{"compound": "K2Nb3Br9", "space_group": "C2/m", "method": "r2SCAN+rVV10", "CBM effective mass [m₀]": 6.10}
{"compound": "C7H6Br2N4Zn", "space_group": "P21/c", "method": "r2SCAN+rVV10", "CBM effective mass [m₀]": 16.00}
{"compound": "RbIn(SeO3)2", "space_group": "Pnma", "method": "r²SCAN", "CBM effective mass [m₀]": 0.51}
{"compound": "SrGeF", "space_group": "R-3m", "method": "r²SCAN", "CBM effective mass [m₀]": 0.10}
{"compound": "RbKGa2Cl8", "space_group": "R-3", "method": "r2SCAN+rVV10", "CBM effective mass [m₀]": 0.60}
{"compound": "C7H6FNO", "space_group": "P21/c", "method": "r2SCAN+rVV10", "CBM effective mass [m₀]": 2.80}
{"compound": "BaIr4Se8", "space_group": "C2/m", "method": "r²SCAN", "CBM effective mass [m₀]": 1.00}
{"compound": "Li4Y3InS8", "space_group": "R-3m", "method": "r²SCAN", "CBM effective mass [m₀]": 0.36}
{"compound": "NaRhCl4", "space_group": "C2/c", "method": "r2SCAN+rVV10", "CBM effective mass [m₀]": 4.60}
{"compound": "NaGaNpO5", "space_group": "C2/c", "method": "r²SCAN", "CBM effective mass [m₀]": 3.60}
{"compound": "Ba4ScU3O12", "space_group": "C2/m", "method": "r2SCAN+U", "CBM effective mass [m₀]": 3.20}
{"compound": "RbKCl2F2", "space_group": "I4mm", "method": "r²SCAN", "CBM effective mass [m₀]": 2.30}
{"compound": "SrCuPS4", "space_group": "I-4", "method": "r2SCAN+rVV10", "CBM effective mass [m₀]": 2.40}
{"compound": "Rb2KInSb2", "space_group": "Ibam", "method": "r2SCAN+rVV10", "CBM effective mass [m₀]": 0.52}
{"compound": "Na2In2SeS3", "space_group": "C2", "method": "r2SCAN+rVV10", "CBM effective mass [m₀]": 0.29}
{"compound": "Fr2KTlBr6", "space_group": "Fm-3m", "method": "r2SCAN+rVV10", "CBM effective mass [m₀]": 0.46}